[harmonic transition-state theory on rev-vdW-DF2] F atom transfer from adsorbed SiF2I2 to the Si-terminated Mo5Si3(110) surface, leaving SiFI2* (remark: this method missed its lab check on barriers; the path may rise further; only an estimate, as no saddle converged): log10 of the forward rate constant in s⁻¹ (200 °C) = 11.5, log10 of the forward rate constant in s⁻¹ (300 °C) = 11.6, log10 of the forward rate constant in s⁻¹ (400 °C) = 11.7, log10 of the backward rate constant in s⁻¹ (300 °C, per site at unit coverages) = 3.6, log10 of the reaction probability per collision from the gas (300 °C) = -0.7
[harmonic transition-state theory on RPBE//rev-vdW-DF2] decomposition of adsorbed AlI3 to adsorbed AlI2 and adsorbed I on aluminum-terminated Al3Ti(110) with 17.1 preadsorbed aluminum atoms per square nanometer, simulation cell of 1.4 nm² in the surface plane (remark: the surface itself rearranges; may be too fast, as any rise to the separated fragments isn't counted): log10 of the forward rate constant in s⁻¹ (200 °C) = 12.5, log10 of the forward rate constant in s⁻¹ (300 °C) = 12.5, log10 of the forward rate constant in s⁻¹ (400 °C) = 12.5
[harmonic transition-state theory on rev-vdW-DF2] conversion of adsorbed Ru(acac)2(CO)2 into adsorbed Ru(CH3C(O)CHC(CH2)O)(acac)(CO)2 plus adsorbed H on Ru(0001) covered beforehand with 12.6 Si per nm², 1.59 nm² cell, acac: acetylacetonate (remark: this method missed its lab check on clean surfaces' barriers; the surface itself rearranges; an adsorbed state may be short-lived; the layer has a lower arrangement that the search missed; the search may have missed a lower arrangement of the layer; DFT didn't follow the whole path; may be too fast, as any rise to the separated fragments isn't counted): log10 of the forward rate constant in s⁻¹ (200 °C) = 3.6, log10 of the forward rate constant in s⁻¹ (300 °C) = 4.9, log10 of the forward rate constant in s⁻¹ (400 °C) = 5.7
[harmonic transition-state theory on RPBE//rev-vdW-DF2] AlCl3(ads) → AlCl2(ads) + Cl(ads) on acac-precovered (2.4 nm⁻²) Al/Ni-terminated NiAl(110), 1.64 nm² cell, acac: acetylacetonate (remark: the saddle has no imaginary mode on a rigid slab; may be too fast, as any rise to the separated fragments isn't counted): log10 of the forward rate constant in s⁻¹ (200 °C) = 8.4, log10 of the forward rate constant in s⁻¹ (300 °C) = 9.0, log10 of the forward rate constant in s⁻¹ (400 °C) = 9.5, log10 of the reaction probability per collision from the gas (300 °C, if the layer doesn't block it) = -7.5
[harmonic transition-state theory on rev-vdW-DF2] the reaction SiH2I2* → SiHI2* + H* on Si-terminated C54-TiSi2(111) precovered with 15.4 F per nm², 1.36 nm² cell (remark: this method missed its lab check on clean surfaces' barriers; the surface itself rearranges; the layer rearranges into a lower form than its reference; the layer has a lower arrangement that the search missed; counts from the reactant's rearranged layer; the top may be too high, as its layer is in a higher form than the reactant's; may include a further rebuilding of the surface): log10 of the forward rate constant in s⁻¹ (200 °C) = 0.7, log10 of the forward rate constant in s⁻¹ (300 °C) = 2.8, log10 of the forward rate constant in s⁻¹ (400 °C) = 4.4
[harmonic transition-state theory on RPBE//rev-vdW-DF2] reaction Hf(N(CH3)2)Cp(NH)* → Hf(N(CH3)2)CpN* + H* on Hf/N-terminated HfN(100) (remark: the barrier may be too low, as DFT didn't follow the whole path): log10 of the forward rate constant in s⁻¹ (200 °C) = -3.0, log10 of the forward rate constant in s⁻¹ (300 °C) = -0.2, log10 of the forward rate constant in s⁻¹ (400 °C) = 1.8, log10 of the backward rate constant in s⁻¹ (300 °C, per site at unit coverages) = 1.4
[harmonic transition-state theory on r²SCAN+rVV10//rev-vdW-DF2] the reaction SiH3N(CH3)2* → SiH2N(CH3)2* + H* on Ru/Si-terminated CsCl-type RuSi(110) precovered with 3.1 PF3 per nm², 0.97 nm² cell (remark: the same calculation in rev-vdW-DF2 missed its lab check on clean surfaces' barriers; may be too fast, as any rise to the separated fragments isn't counted): log10 of the forward rate constant in s⁻¹ (200 °C) = 11.0, log10 of the forward rate constant in s⁻¹ (300 °C) = 11.5, log10 of the forward rate constant in s⁻¹ (400 °C) = 11.8, log10 of the reaction probability per collision from the gas (300 °C, if the layer doesn't block it) = 0.0
[harmonic transition-state theory on RPBE//rev-vdW-DF2] fragmentation Ta(CH3)(NH)Cl2(a) → Ta(NH)Cl2(a) + CH3(a) on (10-11)-oriented ε-TaN with nitrogen termination (remark: the barrier may be far too high, as the path may not begin at the reactant's lowest pose; DFT didn't follow the whole path): log10 of the forward rate constant in s⁻¹ (200 °C) = 3.5, log10 of the forward rate constant in s⁻¹ (300 °C) = 5.1, log10 of the forward rate constant in s⁻¹ (400 °C) = 6.2, log10 of the backward rate constant in s⁻¹ (300 °C, per site at unit coverages) = -0.6
[harmonic transition-state theory on RPBE//rev-vdW-DF2] conversion of adsorbed Rh(CH2CHCH2)3 and adsorbed hydrogen into adsorbed Rh(CH2CHCH2)2 and adsorbed CH3CHCH2 on Rh(100) (remark: a bond is so stretched that an adsorbate may be little more than its pieces; the saddle is only one stage's, and another may be higher; the barrier may be far too high, as the path may not begin at the reactant's lowest pose; the path may not begin at the reactant's pose; DFT didn't follow the whole path; the saddle is mainly another motion than the bond's breaking): log10 of the forward rate constant in s⁻¹ (200 °C, per site at unit coverages) = 0.9, log10 of the forward rate constant in s⁻¹ (300 °C, per site at unit coverages) = 2.9, log10 of the forward rate constant in s⁻¹ (400 °C, per site at unit coverages) = 4.4
[harmonic transition-state theory on RPBE//rev-vdW-DF2] the reaction Mo(CH2CHCHCH2)3* → Mo(CH2CHCHCH2)2(CH2CHCHCH)* + H* on Mo(110) precovered with 11.4 H per nm², 1.75 nm² cell (remark: the barrier may be far too high, as the path may not begin at the reactant's lowest pose; may be too fast, as any rise to the separated fragments isn't counted; the reactant is unbound in this method, so this means little): log10 of the forward rate constant in s⁻¹ (200 °C) = 2.3, log10 of the forward rate constant in s⁻¹ (300 °C) = 4.2, log10 of the forward rate constant in s⁻¹ (400 °C) = 5.5
[harmonic transition-state theory on r²SCAN+rVV10//rev-vdW-DF2] the reaction CH3N* → CH3* + N* on Al/Cu-terminated θ-CuAl2(101) (remark: the same calculation in rev-vdW-DF2 missed its lab check on barriers): log10 of the forward rate constant in s⁻¹ (200 °C) = -7.5, log10 of the forward rate constant in s⁻¹ (300 °C) = -3.8, log10 of the forward rate constant in s⁻¹ (400 °C) = -1.2
[harmonic transition-state theory on optB88-vdW//rev-vdW-DF2] decomposition of adsorbed CHC(CF3)(O)O to adsorbed CF3C(O)O and adsorbed CH on the Ir(100) surface (remark: the same calculation in rev-vdW-DF2 missed its lab check on barriers): log10 of the forward rate constant in s⁻¹ (200 °C) = 7.9, log10 of the forward rate constant in s⁻¹ (300 °C) = 8.9, log10 of the forward rate constant in s⁻¹ (400 °C) = 9.6, log10 of the backward rate constant in s⁻¹ (300 °C, per site at unit coverages) = -2.4
[harmonic transition-state theory on rev-vdW-DF2] surface reaction Ru(CH3CH(CH2)CH3)F4(ads) → RuF4(ads) + CH3CH(CH2)CH3(ads) on RuAl(110) with mixed Al/Ru termination (remark: this method missed its lab check on barriers): log10 of the forward rate constant in s⁻¹ (200 °C) = -3.9, log10 of the forward rate constant in s⁻¹ (300 °C) = -1.1, log10 of the forward rate constant in s⁻¹ (400 °C) = 0.9, log10 of the backward rate constant in s⁻¹ (300 °C, per site at unit coverages) = -6.0
[harmonic transition-state theory on r²SCAN+rVV10//rev-vdW-DF2] WO2Cl–Cl bond-breaking step WO2Cl2* → WO2Cl* + Cl* on Si-terminated t-WSi2(112) with 4.0 N(CH3)2 nm⁻² preadsorbed, simulation cell of 1.24 nm² in the surface plane (remark: the same calculation in rev-vdW-DF2 missed its lab check on clean surfaces' barriers; the surface itself rearranges; the layer rearranges into a higher form than its reference, and a lower one may exist; the saddle has no imaginary mode on a rigid slab; may be too fast, as any rise to the separated fragments isn't counted): log10 of the forward rate constant in s⁻¹ (200 °C) = 4.0, log10 of the forward rate constant in s⁻¹ (300 °C) = 5.5, log10 of the forward rate constant in s⁻¹ (400 °C) = 6.5
[harmonic transition-state theory on rev-vdW-DF2] the reaction SiHCl3* → SiHCl2* + Cl* on Si-terminated TaSi2(10-12) precovered with 7.9 CH3 per nm², 1.53 nm² cell (remark: this method missed its lab check on clean surfaces' barriers; the surface itself rearranges; the layer has a lower arrangement that the search missed; the barrier may be too high, as the path starts above the reactants' lowest state; the layer rearranges into a higher form than its reference, and a lower one may exist; the barrier may be too low, as DFT didn't follow the whole path): log10 of the forward rate constant in s⁻¹ (200 °C) = -6.4, log10 of the forward rate constant in s⁻¹ (300 °C) = -3.0, log10 of the forward rate constant in s⁻¹ (400 °C) = -0.6
[harmonic transition-state theory on rev-vdW-DF2] reaction Ni(iPr-dad)2* → Ni(iPr-dad)* + iPr-dad* on Ni/Si-terminated NiSi(111) precovered with 2.6 Si per nm², 1.54 nm² cell, iPr-dad: 1,4-diisopropyl-1,4-diazabutadiene (remark: this method missed its lab check on clean surfaces' barriers; the saddle has no imaginary mode on a rigid slab; the surface itself rearranges; DFT didn't follow the whole path; may be too fast, as any rise to the separated fragments isn't counted): log10 of the forward rate constant in s⁻¹ (200 °C) = 6.8, log10 of the forward rate constant in s⁻¹ (300 °C) = 7.8, log10 of the forward rate constant in s⁻¹ (400 °C) = 8.5, log10 of the reaction probability per collision from the gas (300 °C) = 0.0
[harmonic transition-state theory on r²SCAN+rVV10//rev-vdW-DF2] cleavage of adsorbed SiH3N(CH3)2 to adsorbed N(CH3)2 plus adsorbed SiH3 on Si-terminated MnP-type RhSi(011) (b < a < c) precovered to 12.6 Si per nm², simulation cell of 1.58 nm² in the surface plane (remark: the same calculation in rev-vdW-DF2 missed its lab check on clean surfaces' barriers; the surface itself rearranges; the search may have missed a lower arrangement of the layer; DFT didn't follow the whole path): log10 of the forward rate constant in s⁻¹ (200 °C) = 7.5, log10 of the forward rate constant in s⁻¹ (300 °C) = 8.4, log10 of the forward rate constant in s⁻¹ (400 °C) = 9.0, log10 of the backward rate constant in s⁻¹ (300 °C, per site at unit coverages) = 1.9, log10 of the reaction probability per collision from the gas (300 °C) = -1.6
[harmonic transition-state theory on RPBE//rev-vdW-DF2] step AlH3Cl* + ZrCl3* → ZrHCl3* + AlH2Cl* on ZrAl3(110) (D0_23 structure, Al-terminated): log10 of the forward rate constant in s⁻¹ (200 °C, per site at unit coverages) = 12.8, log10 of the forward rate constant in s⁻¹ (300 °C, per site at unit coverages) = 12.9, log10 of the forward rate constant in s⁻¹ (400 °C, per site at unit coverages) = 13.0, log10 of the backward rate constant in s⁻¹ (300 °C, per site at unit coverages) = 5.5
[harmonic transition-state theory on rev-vdW-DF2] decomposition of adsorbed Zn(C2H5)2 to adsorbed Zn(C2H5) and adsorbed C2H5 on the Pt(111) surface (remark: this method missed its lab check on barriers; it probably has a faster way to split; the saddle is mainly another motion than the bond's breaking): log10 of the forward rate constant in s⁻¹ (200 °C) = 12.3, log10 of the forward rate constant in s⁻¹ (300 °C) = 12.3, log10 of the forward rate constant in s⁻¹ (400 °C) = 12.3, log10 of the backward rate constant in s⁻¹ (300 °C, per site at unit coverages) = 0.9, log10 of the reaction probability per collision from the gas (300 °C) = 0.0
[harmonic transition-state theory on optB88-vdW//rev-vdW-DF2] SiHI3* dissociation to SiI3* + H* over Si-terminated HfSi(210) (lattice constants b < c < a) (remark: the same calculation in rev-vdW-DF2 missed its lab check on barriers; an adsorbate has partly split; it probably has a faster way to split; only an estimate, as no saddle converged; further bonds break past the saddle): log10 of the forward rate constant in s⁻¹ (200 °C) = 3.2, log10 of the forward rate constant in s⁻¹ (300 °C) = 4.9, log10 of the forward rate constant in s⁻¹ (400 °C) = 6.1, log10 of the backward rate constant in s⁻¹ (300 °C, per site at unit coverages) = 0.3
[harmonic transition-state theory on rev-vdW-DF2] reaction Pt(CH3)2(CO)2* → Pt(CH3)2(CO)* + CO* on Si-terminated PtSi(011) (axes b < a < c) precovered with 5.7 I per nm², simulation cell of 1.58 nm² in the surface plane (remark: this method missed its lab check on clean surfaces' barriers; the surface itself rearranges; the barrier may be too high, as the path starts above the reactants' lowest state; no saddle was found on the path; may be too fast, as any rise to the separated fragments isn't counted): log10 of the forward rate constant in s⁻¹ (200 °C) = 4.9, log10 of the forward rate constant in s⁻¹ (300 °C) = 6.7, log10 of the forward rate constant in s⁻¹ (400 °C) = 8.0
[harmonic transition-state theory on r²SCAN+rVV10//rev-vdW-DF2] SiIN(CH3)2* → SiN(CH3)2* + I* on the Mo/Si-terminated (110) surface of tetragonal MoSi2 (remark: the same calculation in rev-vdW-DF2 missed its lab check on barriers; an adsorbate has partly split; the saddle has no imaginary mode on a rigid slab): log10 of the forward rate constant in s⁻¹ (200 °C) = 13.0, log10 of the forward rate constant in s⁻¹ (300 °C) = 13.1, log10 of the forward rate constant in s⁻¹ (400 °C) = 13.1
[harmonic transition-state theory on optB88-vdW//rev-vdW-DF2] the reaction SiH3N(CH3)2* → N(CH3)2* + SiH3* on Si-terminated CoSi2(111) precovered with 1.8 PF3 per nm², 1.12 nm² cell (remark: the same calculation in rev-vdW-DF2 missed its lab check on clean surfaces' barriers; a lower path may have been missed; may be too fast, as any rise to the separated fragments isn't counted): log10 of the forward rate constant in s⁻¹ (200 °C) = 7.7, log10 of the forward rate constant in s⁻¹ (300 °C) = 8.5, log10 of the forward rate constant in s⁻¹ (400 °C) = 9.0
[harmonic transition-state theory on RPBE//rev-vdW-DF2] reaction Cu(acac)2* + H* → Cu(acac)* + Hacac* on Al/Cu-terminated η2-CuAl(001) (axes b < c < a), Hacac: acetylacetone (enol), acac: acetylacetonate (remark: the path's real top is probably higher; only an estimate, as no saddle converged): log10 of the forward rate constant in s⁻¹ (200 °C, per site at unit coverages) = -3.9, log10 of the forward rate constant in s⁻¹ (300 °C, per site at unit coverages) = -1.0, log10 of the forward rate constant in s⁻¹ (400 °C, per site at unit coverages) = 1.0, log10 of the backward rate constant in s⁻¹ (300 °C, per site at unit coverages) = 0.1